crystal  space group  method  result
monoclinic CsRhH₄  C2/c, #15  r²SCAN  formation enthalpy -0.2 eV atom⁻¹
monoclinic Sr₃CuZn₃  C2/m, #12  r²SCAN  ρλ along the worst axis 40.1 ×10⁻¹⁶ Ω m²
rhombohedral Co₂AuSi₄  R3̄m, #166  r²SCAN  ρλ along the worst axis 49.5 ×10⁻¹⁶ Ω m²
orthorhombic Ti₂Zn₃In₃  Pmmm, #47  r²SCAN  C11 177 GPa; C12 59.9 GPa; C13 63.4 GPa; C22 172 GPa; C23 59.8 GPa; C33 174 GPa
rhombohedral SnGeSe₂  R3m, #160  r2SCAN+rVV10  formation enthalpy -0.3 eV atom⁻¹
monoclinic Sr₃Hf₂ZrAs₆  C2/m, #12  r²SCAN  plasma energy 1.73 eV; r.m.s. Fermi speed 5.26 ×10⁵ m/s; interconnect figure of merit ρλ 88.1 ×10⁻¹⁶ Ω m²; ħω_p,min 1.48 eV; ωp,max 1.86 eV; ρ0λ along the best axis 78.1 ×10⁻¹⁶ Ω m²
orthorhombic Ca₂LaNi  Amm2, #38  r²SCAN  ρλ along the worst axis 43.6 ×10⁻¹⁶ Ω m²
Zr3TaRu4  Pmmm  r²SCAN  Zr 4d orbital occupancy per atom 2.9; normalized first moment of the occupied Zr 4d projected density of states about EF -3.26 eV; Ta 5d orbital occupancy per atom 3.7; normalized first moment of the occupied Ta 5d projected density of states about EF -3.55 eV; Ru 4d orbital occupancy per atom 7.4; normalized first moment of the occupied Ru 4d projected density of states about EF -3.21 eV
Rb3Y2BiSe6  C2/m  r2SCAN+rVV10 shifted to the HSE06 gap  zero-frequency electronic refractive index 2.43; ε_inf 5.92; n at 589 nm 2.62; long-wavelength birefringence 0.158; birefringence Δn at 589 nm 0.219; Abbe number Vd 9.8
orthorhombic TiZnInGa  Pmmm, #47  r²SCAN  shortest Ti–Ga bond length 2.84 angstrom; shortest Zn–In bond length 2.84 angstrom
monoclinic CrS₆F₂  C2/m, #12  r2SCAN+rVV10  Cr 3d orbital occupancy per atom 4.3; occupied Cr 3d band center relative to the valence band maximum -1.92 eV; S 3p orbital occupancy per atom 3.7; occupied S 3p band center relative to the valence band maximum -4.38 eV; F 2p orbital occupancy per atom 5.7; occupied F 2p band center relative to the valence band maximum -5.48 eV
K2BiNpS4  P2/m  r2SCAN+rVV10  formation enthalpy -1.4 eV atom⁻¹